First-principles data

| compound | space group | system | functional | remark | result |
|---|---|---|---|---|---|
| zircon-type ZrSiO4 | - | Y substituting for Zr, charge 0, spin 1/2, about C1 symmetry, nucleus: O with 1 Si at 1.64 Å and 2 Zr at 2.16 to 2.28 Å, 2.69 Å from the atom with the most spin | HSE06 | the defect's images may have set the spin's place | ¹⁷O principal hyperfine coupling constant (smallest in magnitude) -2.28 MHz; ¹⁷O HFC principal value Aii (second largest in magnitude) -2.40 MHz; ¹⁷O HFC principal value Aii (greatest in magnitude) -10.0 MHz; core-polarization contribution to the ¹⁷O isotropic hyperfine coupling constant 1.92 MHz |
| 4H-SiC | P6_3mc, no. 186 | pair made of vanadium substituting for Si and a C antisite on the Si site, 4H polytype, charge 0, spin 1/2, on the quasi-cubic site of Si and the quasi-cubic site of Si, about C1 symmetry, nucleus: C with 3 Si at 1.87 to 1.88 Å and 1 V at 1.99 Å, 1.99 Å from the atom with the most spin | HSE06 | - | isotropic HFCC for ¹³C -19.7 MHz; b(¹³C) (where A∥ = a + 2b) 0.99 MHz; net spin within the atom's Voronoi cell -0.014 electrons; s-projected spin magnetization within the atom's PAW sphere -0.003 electrons; net p-electron spin within the atom's projector augmented-wave sphere -0.017 electrons |
| AlN (space group P63mc) doped with 1.3×10²¹ cm⁻³ O (2.78% of the N sublattice) | - | neutral dopants in a periodic supercell, undoped r2SCAN lattice parameters, without SOC | r²SCAN | not checked against measurements | doping-induced shift of the lowest level of the split conduction band edge -0.278 eV; spectral weight of the lowest level of the split conduction band edge 90 %; energy shift on doping of the second-lowest component of the split conduction band minimum 1.021 eV; CB-edge spectral weight in the 2nd-lowest split level 9 % |
| atomic Zn adsorbed on Ru(0001) precovered with 15.7 Zn per nm² | - | 1.59 nm² cell | rev-vdW-DF2 | this method missed its lab check on clean surfaces | adsorption energy E_ads (negative = bound) -0.57 eV |
| monoclinic ZrO2 | P2_1/c, no. 14 | S substituting for O, charge +1, spin 1/2, on the O site with 3 Zr at a mean 2.09 Å, about C1 symmetry, nucleus: Zr with 6 O at 2.06 to 2.27 Å and 1 S at 2.45 Å, 2.45 Å from the atom with the most spin | DD-PBE0 on HSE06 geometries | this charge is never the stable one; the isotropic part is numerically unsure by about 3 MHz; the isotropic part lacks core polarization | a_iso(⁹¹Zr) -5.62 MHz |
| CaF2 surface with (111) orientation | - | reaction Ca* + 2 F* + Zn(C2H5)2(g) → Ca vacancy + CaF(C2H5)(g) + ZnF(C2H5)(g) at a top Ca atom (originally bonded to 7 F), 1.52 nm² slab cell | r²SCAN+rVV10 | this method missed its lab check on which materials etch | overall reaction energy per removed atom 8.14 eV |
| a single Pd adatom on bare RuAl(110) | - | unreacted with the surface | RPBE | the same calculation in r2SCAN+rVV10 missed its lab check | atomic binding energy to the surface, referenced to the atom in vacuum (positive if bound) 3.26 eV |
| polar orthorhombic HfO2 | Pca2_1, no. 29 | Na substituting for Hf | DD-RSH-CAM | - | off-centre displacement of the Na atom at charge +1 0.32 Å |
| bare (100)-oriented MgO substrate | - | etch step PF3(g) → F (on 2 Mg) + PF2 (on 2 Mg and 1 O), with the surface's Mg-O parted (PF3 breaking its P-F bond), A_cell = 1.41 nm² | RPBE//r²SCAN+rVV10 | not checked against measurements; the path starts from an adduct; the product is barely a minimum; the saddle covers only a later part of the step; the saddle covers only part of the step; the saddle may be that of another motion | Ea,rev 0.01 eV |
| hexagonal GaN | - | Mn substituting for Ga, defect conc. 1E20/cm3, q = +2, 2 unpaired e⁻, directional avg., excl. free-carrier scattering | HSE06 (partly with r²SCAN force constants) + T-matrix and Boltzmann transport | the same calculation in r2SCAN missed its lab check on dopants that give free carriers; the defect's scattering is probably a little low; leaves out scattering by the defect's spin or reorientation; the change in the bonds probably reaches beyond the atoms calculated; from a small supercell, whose images affect the defect strongly | lattice thermal conductivity (T = 300 K, boundary mean free path Λb = 20 nm) 17.1 W/m·K; lattice thermal conductivity (T = 300 K, boundary mean free path Λb = 100 nm) 39.5 W/m·K; lattice thermal conductivity (T = 300 K, boundary mean free path Λb = 1000 nm) 84.1 W/m·K |
| PbZrO3 | Pbam, no. 55 | Si substituting for Pb, 4-fold oxygen-coordinated 4g site, mean bond distance 2.50 Å | r²SCAN | - | minimum Si–O interatomic distance in charge state +2 1.65 Å; off-centre displacement of the Si atom at charge +2 0.76 Å; minimum Si–O interatomic distance in charge state 0 1.76 Å; off-centre displacement of the Si atom at charge 0 0.63 Å; minimum Si–O interatomic distance in charge state -2 1.75 Å; off-centre displacement of the Si atom at charge -2 0.66 Å |
| pre-reaction complex of the gas-phase oxidative addition Co(CO)3 + HBr → CoHBr(CO)3 | - | total electron spin 1/2 | PBE0-D3(BJ)//ωB97X-D3(BJ) | not checked against measurements | relative enthalpy at 298 K (vs. separated reactants) -23.3 kJ/mol |
| low quartz (SiO2) | - | pair made of S substituting for O and F substituting for O, total magnetic moment 1 μB for q = 0 and 0 μB for q = -1, metastable configuration at q = 0 | r²SCAN | it has rearranged away from the named sites; one charge is never the lowest (negative U); such values missed their lab check | Franck–Condon energy EFC in final charge state 0, from the ground-state geometry of initial charge state -1 1.75 eV; Franck–Condon energy EFC in final charge state -1, from the ground-state geometry of initial charge state 0 3.23 eV |
| a single Pt adatom on Pt(111) with a quarter monolayer of S | - | - | transition-state theory on r²SCAN+rVV10 | not checked against measurements; the program warned about an electronic state; the added element's arrangement is assumed | per-path rate constant for hopping in the lowest-barrier direction at 25 °C 30000 s⁻¹; per-path rate constant for hopping in the lowest-barrier direction at 100 °C 1.1e+06 s⁻¹; per-path rate constant for hopping in the lowest-barrier direction at 250 °C 6.8e+07 s⁻¹; per-path rate constant for hopping in the lowest-barrier direction at 400 °C 6.7e+08 s⁻¹ |
| amorphous InGaO_x (In/Ga = 2/1) | - | O atom (bonded to 4 In; 3.08 Å from the defect) at an O vacancy holding one H (charge -1; as H on metal; the missing O was bonded to 2 In and 1 Ga; nearest metals Ga at 1.8 Å, In at 2.0 Å, In at 2.4 Å, In at 3.4 Å and In at 3.5 Å) | r²SCAN | not checked against measurements; a learned potential made the glass; it may ionize in a larger cell; metals trap two of the electrons, and in HSE06 such forms are almost never as stable as charge +1; includes a lasting rearrangement of the glass; without the cell's charged background, about 0.2 eV higher per unit of positive charge; with the core hole its sign may differ | initial-state oxygen 1s core-electron binding energy minus its mean value in the film without defects 0.51 eV; initial-state ΔBE(O 1s) vs. the same atom without the defect 0.04 eV |
| bilayer of GaSe-type Ga2SSe (Se-Ga-Ga-S from the bottom) on GaS sliding from AbbA BaaB to AbbA CbbC stacking | - | stacking listed bottom to top, anions in uppercase, layers strained to a common in-plane lattice constant | optB86b-vdW | not checked against measurements; sensitive to the choice of valence shells | interlayer binding energy (in AbbA BaaB stacking) 18.94 meV/Å²; energy barrier to sliding out of AbbA BaaB stacking 12.97 meV per unit cell; sliding barrier per area (out of AbbA BaaB stacking) 1.133 meV/Å²; barrier to interlayer sliding starting from AbbA CbbC stacking 12.19 meV per unit cell; peak interlayer shear stress (out of AbbA BaaB stacking) 260 MPa |
| a-InGaZnO (In:Ga:Zn = 3:2:1) | - | O atom (bonded to 1 Ga and 2 Zn; 3.10 Å from the defect) at an O vacancy (charge +2; the missing O was bonded to 1 Ga and 3 Zn; nearest metals Zn at 2.4 Å, Zn at 2.5 Å, Zn at 2.6 Å, Ga at 2.7 Å and In at 3.1 Å) | LAK on r²SCAN geometries | such values missed their lab check; a learned potential made the glass | oxygen-17 quadrupolar coupling C_Q 3.82 MHz |
| theta-Al2O3 | C2/m, no. 12 | pair made of a H interstitial and the O vacancy, charge 0, spin 1/2, on the O site with 3 Al at a mean 1.79 Å, about Cs symmetry, nucleus: O with 4 Al at 1.80 to 1.99 Å, 1.8 Å from the atom with the most spin, mean of 2 alike | r²SCAN on HSE06 geometries | this charge is never the stable one; in a test radical the isotropic part was over 25% off the all-electron value | ¹⁷O Fermi contact term -47.7 MHz; ¹⁷O dipolar hyperfine coupling T (A∥ = a_iso + 2T) -5.55 MHz |
| C on O's site with added H near the interface of amorphous HfO2 on amorphous InGaZnO4 | - | 6.7 Å into the amorphous InGaZnO4 from interface 1 | HSE06 | one site in one model; includes a wider rearrangement of the stack; an unsure charge correction; not checked against measurements | Eb(H) at EF = EC of a-InGaZnO4 (vs. free H atom, Eb > 0 means bound) 1.84 eV |
| a-InGaZnO (In:Ga:Zn = 2:3:1) | - | O atom (bonded to 1 In, 1 Ga and 1 Zn; 3.05 Å from the defect) at an O vacancy holding one H (charge -1; as H on metal; the missing O was bonded to 1 In, 2 Ga and 1 Zn; nearest metals Ga at 1.6 Å, Ga at 1.8 Å, Zn at 2.5 Å, In at 2.8 Å and Ga at 3.3 Å) | HSE06 on r²SCAN geometries | such values missed their lab check; a learned potential made the glass; metals trap two of the electrons, and in HSE06 such forms are almost never as stable as charge +1 | oxygen-17 quadrupolar coupling C_Q 4.81 MHz |
| In2O3 (amorphous) | - | In atom (bonded to 5 O; 2.48 Å from the defect) at an O vacancy holding one H (charge +1; as H on metal; the missing O was bonded to 4 In; nearest metals In at 2.1 Å, In at 2.1 Å, In at 2.4 Å, In at 2.5 Å and In at 3.5 Å) | LAK on r²SCAN geometries | such values missed their lab check, which had only other elements; a learned potential made the glass; the sign means little, as η is near 1 | ¹¹⁵In C_Q -165 MHz |
| rhombohedral Sb2Te3 | R-3m, no. 166 | Co substituting for Sb | r²SCAN+rVV10 with HSE06 band edges | a charge may not be stable; a further charge may be stable; this method missed its lab check | lowest stable net charge -2 e |
| (Mg, Zr) co-doped layered hexagonal AlN with 8.33% Mg and 8.33% Zr on the cation sites, layers held flat | - | epitaxially strained to the (0001) plane of the wurtzite phase at -1% biaxial strain, single Al40Mg4Zr4N48 SQS | HSE06 on r²SCAN+rVV10 geometries | not checked against measurements | total energy difference with respect to the wurtzite-phase film 388.5 meV per formula unit |
| the reaction CH3OH* → CH3* + OH* on Ir(111) precovered with 7.8 CO per nm² | - | 1.03 nm² cell | harmonic transition-state theory on optB88-vdW//rev-vdW-DF2 | the same calculation in rev-vdW-DF2 missed its lab check on clean surfaces' barriers; the layer rearranges into a higher form than its reference, and a lower one may exist; a lower path, on which other bonds change too, may exist | log10(k1/s⁻¹), forward step, T = 200 °C -9.5; log10(k1/s⁻¹), forward step, T = 300 °C -5.6; log10(k1/s⁻¹), forward step, T = 400 °C -2.8; log10 of the reverse reaction rate per site in s⁻¹ at unit coverages and 300 °C -3.2; log10 of the reactive uptake coefficient at 300 °C, excluding site blocking by the layer -18.9 |